Computed values

Calculations on PtSe2 [P63/mmc, hexagonal] with SCAN yield a DOS within ~0.2 eV of EF of 0.539 states/eV per atom.
With DFT-r2SCAN, we obtain for Zr3W2 [I4/mmm] (on the lattice of Ta3W2) a DOS within ~0.2 eV of EF of 1.345 states/eV per atom.